First-principles data

1. Li8SeS3 [Pm-3m]: PET-OMat-S (machine-learned potential) shear sound speed (polycrystalline) 3.871 km/s, θD^el 503.8 K
2. Ag3Fe [No. 221]: EAM (force field) (remark: not the ground state) shear sound speed (polycrystalline) 2.176 km/s, θD^el 288.7 K
3. Ca4S3O [Pm-3m]: PBE shear sound speed (polycrystalline) 4.073 km/s, θD^el 483.4 K
4. B2AsN [No. 115]: PBE shear sound speed (polycrystalline) 5.953 km/s, θD^el 914.4 K
5. Cd4Te3Se [No. 8]: PET-OMAD-S (machine-learned potential) shear sound speed (polycrystalline) 1.505 km/s, θD^el 157.8 K
6. Ti3LuN4 [No. 221]: PET-OMAD-S (machine-learned potential) shear sound speed (polycrystalline) 4.574 km/s, θD^el 696.6 K
7. Y2PS [No. 123]: PBEsol shear sound speed (polycrystalline) 3.726 km/s, θD^el 444.1 K
8. AlBP2 [P-4m2]: PBEsol shear sound speed (polycrystalline) 5.327 km/s, θD^el 702.1 K
9. Be4Se3S [No. 215]: PBEsol shear sound speed (polycrystalline) 3.799 km/s, θD^el 494.8 K
10. V2CN [No. 187]: optB88-vdW shear sound speed (polycrystalline) 4.444 km/s, θD^el 680.3 K
11. Y2SbP [No. 123]: PET-OMAD-S (machine-learned potential) shear sound speed (polycrystalline) 2.845 km/s, θD^el 319.8 K
12. AlScN2 [No. 115], -0.8% biaxial strain in the (001) plane: PBEsol shear sound speed (polycrystalline) 4.075 km/s, θD^el 592.9 K